We ran HISS on Cu on Si's site in 4H-SiC (P63mc) (on the hexagonal site of Si, net spin 2 μB at charge -1 and 1 μB at charge -2) and found that its mass-weighted atomic displacement between the relaxed -1 and -2 charge states is 0.78 amu^½ Å and its maximum ionic displacement between the -1 and -2 charge states is 0.06 Å.
When the vacancy–Mg complex (V_N–Mg_Si) in beta-Si3N4 (on the N site with 3 Si neighbours at a mean 1.73 Å, net spin 0 μB at charge +1 and 1 μB at charge 0) is calculated with DD-r²SCAN (remark: one charge is never the lowest (negative U)), the mass-weighted atomic displacement between the relaxed +1 and 0 charge states is 3.69 amu^½ Å and the maximum ionic displacement between the +1 and 0 charge states is 0.52 Å.